Simulation summary

## gaseous Al(EtCp)Me⁺, singlet, cation of: (ethylcyclopentadienyl)(methyl)aluminium
ωB97X-D3(BJ) results
Hirshfeld charge q(Al): 0.63 e
net charge on the EtCp moiety from Hirshfeld population analysis: 0.39 e
total Hirshfeld charge of the methyl group: -0.03 e

## gaseous AlH⁺, doublet, cation of: aluminium monohydride
ωB97X-D3(BJ) results
Hirshfeld charge q(Al): 1.01 e
Hirshfeld charge q(H): -0.01 e
Hirshfeld spin population on the Al atom: 0.75
Hirshfeld spin population on the H atom: 0.25

## gaseous AlH2I, name: dihydridoiodoaluminium
ωB97X-D3(BJ) results
Hirshfeld charge q(Al): 0.46 e
Hirshfeld net atomic charge on each hydrogen: -0.15 e
Hirshfeld charge q(I): -0.16 e

## gaseous Al(nPr)Cl⁻, singlet, anion of: chloro(propyl)aluminium
ωB97X-D3(BJ) results
Hirshfeld charge q(Al): -0.16 e
Hirshfeld charge on the propyl ligand: -0.43 e
Hirshfeld charge q(Cl): -0.41 e

## gaseous AlMe2(CH2tBu)⁻, doublet, anion of: dimethyl(neopentyl)aluminium
ωB97X-D3(BJ) results
remark: the ion is at best metastable
Hirshfeld charge q(Al): 0.11 e
Hirshfeld fragment charge per coordinated methyl group: -0.35 e
Hirshfeld charge on the neopentyl ligand: -0.41 e
Hirshfeld spin population on the Al atom: 0.70
Hirshfeld spin on each CH₃ ligand: 0.08
Hirshfeld spin population on the neopentyl ligand: 0.15

## gaseous AlH2(tBu), name: (tert-butyl)dihydridoaluminium
ωB97X-D3(BJ) results
Hirshfeld charge q(Al): 0.49 e
partial charge (Hirshfeld) per terminal H on the central Al: -0.17 e
total Hirshfeld charge of the C(CH₃)₃ moiety: -0.15 e

## gaseous AlF(OH)⁺, singlet, cation of: fluoro(hydroxo)aluminium
ωB97X-D3(BJ) results
Hirshfeld charge q(Al): 1.28 e
Hirshfeld charge q(F): -0.20 e
Hirshfeld charge on the OH ligand: -0.08 e

## gaseous AlH(OSiH3)⁻, singlet, anion of: hydrido(siloxo)aluminium
ωB97X-D3(BJ) results
Hirshfeld charge q(Al): -0.20 e
partial charge (Hirshfeld) of the lone H on central Al: -0.26 e
Hirshfeld charge on the siloxo ligand: -0.55 e